Computed values

r²SCAN on r²SCAN+rVV10 geometries predicts that W-site-doped 2H-WS2 (P63/mmc) with an atomic ratio Ta/(W + Ta) of 4.17% (7.7×10²⁰ cm⁻³) (bulk layered crystal, periodic array of neutral dopants, at the undoped r2SCAN+rVV10 lattice, no spin-orbit coupling) (remark: not checked against measurements) has a Fermi level penetration into the valence band (rigid bands of the pure host, same hole density) of 0.424 eV and a g(E_F) of the undoped host in the rigid-band model at equal hole concentration of 3.1e+21 per eV per cm³.